Computed values

- Nb5Te (space group No. 65), neutral V_{Te} defect, 24-atom cell: optB86b-vdW DOS near EF (about ±0.4 eV) 0.989 states/eV per atom
- MoNbSe6W (space group No. 8): GFN1-xTB (tight binding) DOS near EF (about ±0.4 eV) 0.581 states/eV per atom, alloy formation enthalpy from the Cm parent compounds NbMo2Se6 and NbW2Se6 -0.647 meV atom⁻¹
- TaW2MoGe8 (space group Pm): r2SCAN meta-GGA DOS near EF (about ±0.4 eV) 0.285 states/eV per atom
- AlCu6Zn (space group No. 187), neutral C_{i} defect, 24-atom cell: BEEF-vdW DOS near EF (about ±0.4 eV) 0.277 states/eV per atom
- Ti2InN (space group P63/mmc), Cr substituting for Ti, 1 in 16: DFT (PBEsol) DOS near EF (about ±0.4 eV) 0.553 states/eV per atom, spin polarization ratio near the Fermi energy -0.31 %, total magnetization of the cell 1.132 μB, max. atomic spin moment ms 1.203 μB
- Ta2WAl (space group P4/mmm): rev-vdW-DF2 DOS near EF (about ±0.4 eV) 0.600 states/eV per atom
- Mo4Si10V (space group No. 139), Sb_{Si} defect (site 5 of 5), 10% Sb: r2SCAN meta-GGA DOS near EF (about ±0.4 eV) 0.164 states/eV per atom
- CMg2NZr4 (space group No. 164), neutral N_{C} defect, 32-atom cell: TM DOS near EF (about ±0.4 eV) 0.650 states/eV per atom
- AgCa2In (space group No. 225): DFT-LDA DOS near EF (about ±0.4 eV) 0.660 states/eV per atom
- HfS7Sn3Te (space group No. 156), In_{Hf} defect, 1 in 4: GAM DOS near EF (about ±0.4 eV) 0.226 states/eV per atom
- Ru2Si (space group No. 62), Ni_{Si} defect, 1 in 8: DFT-LDA DOS near EF (about ±0.4 eV) 0.897 states/eV per atom
- MnCr3Pt12 (space group Im-3m): DFT (PBEsol) DOS near EF (about ±0.4 eV) 1.067 states/eV per atom, spin polarization ratio near the Fermi energy 56.48 %, max. atomic spin moment ms 3.686 μB, magnetocrystalline anisotropy K per atom (K > 0 for an easy axis) 0.000 meV atom⁻¹, magnetocrystalline anisotropy energy density (positive for an easy axis) 0.000 MJ/m³, orbital magnetic moment of the most magnetic element 0.064 μB